Computed values

We ran r2SCAN+rVV10 on a 2-atom Ti cluster on the bare (001) surface of tetragonal, β-Mo$_2$N-type W$_2$N (lowest total energy among the structures sampled, no cluster-surface reaction) (remark: this method missed its lab check; the intact adatom is only metastable; rests on an intact structure that is metastable against reacting with the surface; the slab's magnetism may be an artefact; the surface is metastable, as it has a lower form) and found that its island binding energy per atom with respect to well-separated adatoms (> 0 if bound) is 0.08 eV and its adatom detachment energy (one atom, final state an isolated adatom) is 0.17 eV.

We ran r2SCAN+rVV10 on Mg_3/GaN(10-10) (clean surface) (lowest total energy among the structures sampled, no cluster-surface reaction) (remark: this method missed its lab check; the intact adatom is only metastable) and found that its island binding energy per atom with respect to well-separated adatoms (> 0 if bound) is 0.07 eV and its adatom detachment energy (one atom, final state an isolated adatom) is 0.19 eV.

When a 4-atom aluminum cluster on the bare (110) surface of rutile TiO$_2$ (lowest total energy among the structures sampled, no cluster-surface reaction) is calculated with HSE06+D3(BJ)//r2SCAN+rVV10 (remark: the same calculation in r2SCAN+rVV10 missed its lab check; an atom lies within the surface; the lowest form lies wholly beneath the top layer; the intact adatom is only metastable; the program warned about an electronic state; depends on the slab's thickness), the island binding energy per atom with respect to well-separated adatoms (> 0 if bound) is 0.29 eV.

When Mg4/Ru(0001) (lowest total energy among the structures sampled, no cluster-surface reaction) is calculated with r2SCAN+rVV10 (remark: this method missed its lab check; the program warned about an electronic state), the island binding energy per atom with respect to well-separated adatoms (> 0 if bound) is -0.11 eV, the adatom detachment energy (one atom, final state an isolated adatom) is -0.18 eV, the formation energy per atom relative to the bulk metal is -0.77 eV, the E$_b$/n relative to isolated gas-phase atoms (positive = bound) is 2.59 eV and the fragmentation energy into adsorbed clusters of 2 and 2 atoms is -0.23 eV.

When a 4-atom Bi cluster on monolayer 1T-PtSe2 (lowest form found, unreacted with the surface) is calculated with rev-vdW-DF2 (remark: the same calculation in r2SCAN+rVV10 missed its lab check), the island binding energy per atom with respect to well-separated adatoms (> 0 if bound) is 1.58 eV, the adatom detachment energy (one atom, final state an isolated adatom) is 2.45 eV, the E$_b$/n relative to isolated gas-phase atoms (positive = bound) is 2.43 eV and the fragmentation energy into adsorbed clusters of 2 and 2 atoms is 2.46 eV.

When Fe6/Rh(111) (lowest total energy among the structures sampled, no cluster-surface reaction) is calculated with r2SCAN+rVV10 (remark: this method missed its lab check; the slab's magnetism may be an artefact), the island binding energy per atom with respect to well-separated adatoms (> 0 if bound) is 0.28 eV, the formation energy per atom relative to the bulk metal is 0.33 eV, the E$_b$/n relative to isolated gas-phase atoms (positive = bound) is 4.56 eV, the fragmentation energy into adsorbed clusters of 4 and 2 atoms is 0.70 eV and the fragmentation energy into adsorbed clusters of 3 and 3 atoms is 0.70 eV.

When a 6-atom Zn cluster on 4H-SiC(0001), with one H on each top Si atom (lowest form found, unreacted with the surface) is calculated with r2SCAN+rVV10 (remark: this method missed its lab check; a larger cell may hold a lower, longer shape), the island binding energy per atom with respect to well-separated adatoms (> 0 if bound) is 0.38 eV, the adatom detachment energy (one atom, final state an isolated adatom) is 0.51 eV, the formation energy per atom relative to the bulk metal is 1.22 eV, the E$_b$/n relative to isolated gas-phase atoms (positive = bound) is 0.47 eV, the fragmentation energy into adsorbed clusters of 4 and 2 atoms is 0.74 eV and the fragmentation energy into adsorbed clusters of 3 and 3 atoms is 1.00 eV.

We ran HSE06+D3(BJ)//r2SCAN+rVV10 on a 2-atom Fe cluster on bare MgO(100) (lowest form found, unreacted with the surface) (remark: the same calculation in r2SCAN+rVV10 missed its lab check) and found that its island binding energy per atom with respect to well-separated adatoms (> 0 if bound) is -0.09 eV, its adatom detachment energy (one atom, final state an isolated adatom) is -0.19 eV and its E$_b$/n relative to isolated gas-phase atoms (positive = bound) is 1.35 eV.

We ran RPBE on Mn2/Ag(111) (lowest total energy among the structures sampled, no cluster-surface reaction) (remark: the same calculation in r2SCAN+rVV10 missed its lab check; its magnetic state differs between methods) and found that its island binding energy per atom with respect to well-separated adatoms (> 0 if bound) is 0.17 eV, its adatom detachment energy (one atom, final state an isolated adatom) is 0.33 eV and its E$_b$/n relative to isolated gas-phase atoms (positive = bound) is 1.57 eV.

When 2-atom Mn cluster on α-SiO$_2$(101) (cristobalite) with a surface F density of 4.9 nm⁻² (lowest total energy among the structures sampled, no cluster-surface reaction) is calculated with HSE06+D3(BJ)//r2SCAN+rVV10 (remark: the same calculation in r2SCAN+rVV10 missed its lab check; rests on an intact structure that is metastable against reacting with the surface), the island binding energy per atom with respect to well-separated adatoms (> 0 if bound) is 0.03 eV, the adatom detachment energy (one atom, final state an isolated adatom) is 0.06 eV and the E$_b$/n relative to isolated gas-phase atoms (positive = bound) is 0.34 eV.

When a 2-atom Pd cluster on bare wurtzite ZnO(10-10) (lowest form found, unreacted with the surface) is calculated with rev-vdW-DF2 (remark: the same calculation in r2SCAN+rVV10 missed its lab check), the island binding energy per atom with respect to well-separated adatoms (> 0 if bound) is 0.25 eV, the adatom detachment energy (one atom, final state an isolated adatom) is 0.51 eV, the formation energy per atom relative to the bulk metal is 1.81 eV and the E$_b$/n relative to isolated gas-phase atoms (positive = bound) is 2.21 eV.

We ran r2SCAN+rVV10 on a 4-atom Ta cluster on bare RuAl(110) (lowest form found, unreacted with the surface) (remark: this method missed its lab check; the program warned about an electronic state; the slab's magnetism may be an artefact) and found that its island binding energy per atom with respect to well-separated adatoms (> 0 if bound) is -0.04 eV, its adatom detachment energy (one atom, final state an isolated adatom) is 0.07 eV, its formation energy per atom relative to the bulk metal is 0.80 eV, its E$_b$/n relative to isolated gas-phase atoms (positive = bound) is 7.50 eV and its fragmentation energy into adsorbed clusters of 2 and 2 atoms is 0.90 eV.

When a 6-atom Zn cluster on TiN(111) terminated by a complete O layer at the positions of the next N layer (lowest total energy among the structures sampled, no cluster-surface reaction) is calculated with PBEsol (remark: the same calculation in r2SCAN+rVV10 missed its lab check; a larger cell may hold a lower, longer shape; an idealized termination), the island binding energy per atom with respect to well-separated adatoms (> 0 if bound) is 0.81 eV, the adatom detachment energy (one atom, final state an isolated adatom) is 0.98 eV, the formation energy per atom relative to the bulk metal is 0.71 eV, the E$_b$/n relative to isolated gas-phase atoms (positive = bound) is 0.87 eV, the fragmentation energy into adsorbed clusters of 4 and 2 atoms is 0.57 eV and the fragmentation energy into adsorbed clusters of 3 and 3 atoms is 0.33 eV.

When a 2-atom Nb cluster on bare monoclinic HfO2(-111) (lowest form found, unreacted with the surface) is calculated with PBEsol (remark: the same calculation in r2SCAN+rVV10 missed its lab check; rests on an intact structure that is metastable against reacting with the surface), the island binding energy per atom with respect to well-separated adatoms (> 0 if bound) is 1.61 eV and the adatom detachment energy (one atom, final state an isolated adatom) is 3.23 eV.

When Cu_2/GaAs(110) (clean surface) (lowest total energy among the structures sampled, no cluster-surface reaction) is calculated with HSE06+D3(BJ)//r2SCAN+rVV10 (remark: the same calculation in r2SCAN+rVV10 missed its lab check; the intact adatom is only metastable), the island binding energy per atom with respect to well-separated adatoms (> 0 if bound) is 0.61 eV and the adatom detachment energy (one atom, final state an isolated adatom) is 1.23 eV.

We ran PBEsol on Zn2/Ti(0001) (lowest total energy among the structures sampled, no cluster-surface reaction) (remark: the same calculation in r2SCAN+rVV10 missed its lab check; the program warned about an electronic state; the slab's magnetism may be an artefact) and found that its island binding energy per atom with respect to well-separated adatoms (> 0 if bound) is 0.04 eV, its adatom detachment energy (one atom, final state an isolated adatom) is 0.07 eV, its formation energy per atom relative to the bulk metal is -0.32 eV and its E$_b$/n relative to isolated gas-phase atoms (positive = bound) is 1.90 eV.

When a 4-atom iridium nucleus on the clean monoclinic WO$_3$(001) surface (lowest total energy among the structures sampled, no cluster-surface reaction) is calculated with HSE06+D3(BJ)//r2SCAN+rVV10 (remark: the same calculation in r2SCAN+rVV10 missed its lab check; an atom lies within the surface; the program warned about an electronic state), the island binding energy per atom with respect to well-separated adatoms (> 0 if bound) is 1.28 eV.

We ran r2SCAN+rVV10 on a 3-atom Pd cluster on bare ZrN(100) (lowest form found, unreacted with the surface) (remark: this method missed its lab check; the flat form isn't level) and found that its island binding energy per atom with respect to well-separated adatoms (> 0 if bound) is 0.30 eV, its adatom detachment energy (one atom, final state an isolated adatom) is 0.41 eV and its E$_b$/n relative to isolated gas-phase atoms (positive = bound) is 3.78 eV.

We ran PBEsol on In_4/TiC(100) (clean surface) (lowest total energy among the structures sampled, no cluster-surface reaction) (remark: the same calculation in r2SCAN+rVV10 missed its lab check) and found that its island binding energy per atom with respect to well-separated adatoms (> 0 if bound) is 0.41 eV, its adatom detachment energy (one atom, final state an isolated adatom) is 0.89 eV, its E$_b$/n relative to isolated gas-phase atoms (positive = bound) is 2.69 eV and its fragmentation energy into adsorbed clusters of 2 and 2 atoms is 1.32 eV.

We ran r2SCAN+rVV10 on a supported Ta_3 cluster on Mo(110) with a half-monolayer (2×1) adlayer of O in 3-fold hollows (lowest-energy configuration found, surface reaction allowed) (remark: this method missed its lab check; it reacts with the surface, and a lower structure may well be missing) and found that its island binding energy per atom with respect to well-separated adatoms (> 0 if bound) is 1.33 eV, its formation energy per atom relative to the bulk metal is 0.08 eV and its E$_b$/n relative to isolated gas-phase atoms (positive = bound) is 8.22 eV.

When In_6 on bare CoSi$_2$(111) terminated by a Si-Co-Si trilayer (lowest total energy among the structures sampled, no cluster-surface reaction) is calculated with r2SCAN+rVV10 (remark: this method missed its lab check; a larger cell may hold a lower, longer shape), the island binding energy per atom with respect to well-separated adatoms (> 0 if bound) is -0.38 eV, the adatom detachment energy (one atom, final state an isolated adatom) is -0.96 eV, the E$_b$/n relative to isolated gas-phase atoms (positive = bound) is 3.08 eV, the fragmentation energy into adsorbed clusters of 4 and 2 atoms is -1.55 eV and the fragmentation energy into adsorbed clusters of 3 and 3 atoms is -1.55 eV.

We ran PBEsol on a 2-atom Ru cluster adsorbed on Cl-passivated Si(100)-2×1, one Cl bonded to every dimer atom (lowest-energy configuration found, surface reaction allowed) (remark: the same calculation in r2SCAN+rVV10 missed its lab check; an atom lies within the surface; the lowest form lies wholly beneath the top layer; it reacts with the surface, and a lower structure may well be missing) and found that its island binding energy per atom with respect to well-separated adatoms (> 0 if bound) is 0.49 eV, its formation energy per atom relative to the bulk metal is 0.92 eV and its E$_b$/n relative to isolated gas-phase atoms (positive = bound) is 6.84 eV.

We ran PBEsol on Rh_6 on clean hexagonal La$_2$O$_3$(0001) (lowest total energy among the structures sampled, no cluster-surface reaction) (remark: the same calculation in r2SCAN+rVV10 missed its lab check) and found that its island binding energy per atom with respect to well-separated adatoms (> 0 if bound) is 1.60 eV, its adatom detachment energy (one atom, final state an isolated adatom) is 2.32 eV, its formation energy per atom relative to the bulk metal is 1.96 eV, its E$_b$/n relative to isolated gas-phase atoms (positive = bound) is 4.71 eV, its fragmentation energy into adsorbed clusters of 4 and 2 atoms is 3.69 eV and its fragmentation energy into adsorbed clusters of 3 and 3 atoms is 4.55 eV.

When Ta_2/TaC(100) (clean surface) (lowest total energy among the structures sampled, no cluster-surface reaction) is calculated with PBEsol (remark: the same calculation in r2SCAN+rVV10 missed its lab check; the intact adatom is only metastable), the island binding energy per atom with respect to well-separated adatoms (> 0 if bound) is 1.09 eV and the adatom detachment energy (one atom, final state an isolated adatom) is 2.18 eV.